## ZnWN2 (P6_3mc, no. 186), (10-10) facet
r2SCAN meta-GGA results
work function: 3.8 eV

## Y4Ga2O9 (C2/m, no. 12), (110) facet
r2SCAN meta-GGA results
surface formation energy: 1.0 J/m²

## ordered Ge0.75Si0.25Nb2Te4 (P-1, no. 2)
the study of doping limits (r²SCAN+rVV10, against HSE06's band edges) results
p-type dopability limit above the valence band edge: -1.09 eV
n-type dopability limit below the conduction-band minimum (CBM): -0.62 eV

## ReGaSi (Fdd2), (111) surface
r2SCAN meta-GGA results
remark: may be polar
surface formation energy: 1.8 J/m²

## CoCuIn2Sn4 (C2/m), (021) surface, no spin
r2SCAN meta-GGA results
remark: perhaps lowered by a distortion
surface formation energy: 0.6 J/m²

## CaNi14FeO16 (Cmmm)
r²SCAN+U results
ρ_calc: 6.44 g/cc
ΔE vs. competing phases: 29 meV per atom

## Ta15V2In2 (P4/mmm, no. 123)
r2SCAN meta-GGA results
remark: the magnetic order is undecided
largest site-resolved magnetic moment: 0.52 Bohr magnetons
magnetic polarization J: 0.00 T
absolute value of the spin polarization at EF: 0.00 %
energy advantage of parallel spin alignment over the best alternative arrangement: -2 meV per magnetic atom

## CoNi7Si8 (P-1, no. 2), (110) facet, nonmagnetic calculation
r2SCAN meta-GGA results
work function: 5.2 eV